DFT results

compound; symmetry; method; rigidity modulus [GPa]; modulus of elasticity [GPa]
Ni7SnGe12O32; No. 8; r2SCAN+U; 62; 163
CaYSi2; Amm2; r²SCAN; 55; 132